Q: What does HSE06 with spin-orbit coupling where it matters, at 300 K give for triclinic AgOF (P-1) (remark: without spin-orbit coupling)?
A: The HSE06 density-of-states hole mass mdh is 3.13 m₀.

Q: What does HSE06 with spin-orbit coupling where it matters, at 300 K give for orthorhombic Ag3PSe4 (Pmn21)?
A: The HSE06 density-of-states hole mass mdh is 2.30 m₀ and the m*_DOS,e (HSE06) is 0.20 m₀.

Q: What does HSE06 with spin-orbit coupling where it matters, at 300 K give for tetragonal Ag2MgSnS4 (P-42m)?
A: The HSE06 density-of-states hole mass mdh is 1.59 m₀.

Task: estimate the HSE06 with spin-orbit coupling where it matters, at 300 K result for AgIn3As2S2 (P-4m2).
Answer: HSE06 density-of-states hole mass mdh 0.51 m₀

Q: What does HSE06 give for monoclinic BiSe2 (C2/m)?
A: The HSE06 density-of-states hole mass mdh is 0.61 m₀, the hole Fermi surface complexity factor (HSE06) is 3.1, the mh* in the lightest direction (HSE06) is 0.19 m₀, the maximum effective mass of holes over all directions with the HSE06 hybrid functional is 1.94 m₀, the min[E_VB1(k) − E_VB2(k)] for the top two valence bands near the VBM (HSE06) is 0.14 eV and the assured valence-band Fermi surface complexity factor Nv*K* from HSE06 is 3.1.

Q: What does HSE06 with spin-orbit coupling where it matters, at 300 K give for monoclinic Ag3VO4?
A: The HSE06 density-of-states hole mass mdh is 2.37 m₀ and the m*_DOS,e (HSE06) is 2.54 m₀.

Task: estimate the HSE06 with spin-orbit coupling where it matters, at 300 K result for tetragonal BeGeAs2 (I-42d).
Answer: HSE06 density-of-states hole mass mdh 0.41 m₀

Q: What does HSE06 with spin-orbit coupling where it matters, at 300 K give for alpha-B2O3 (P3121)?
A: The HSE06 density-of-states hole mass mdh is 23.37 m₀.

Task: estimate the HSE06 with spin-orbit coupling where it matters, at 300 K result for rhombohedral InGeSe (R-3m).
Answer: HSE06 density-of-states hole mass mdh 0.42 m₀

Task: estimate the HSE06 with spin-orbit coupling where it matters, at 300 K result for monoclinic Zn2TiON2 (P21) (carriers: holes).
Answer: HSE06 density-of-states hole mass mdh 4.03 m₀

Q: What does HSE06 with spin-orbit coupling where it matters, at 300 K give for monoclinic CdSiAsP (Cc) (carriers: holes)?
A: The HSE06 density-of-states hole mass mdh is 0.36 m₀.

Q: What does HSE06 with spin-orbit coupling where it matters, at 300 K give for olivine-type MgAl2S4?
A: The HSE06 density-of-states hole mass mdh is 4.18 m₀.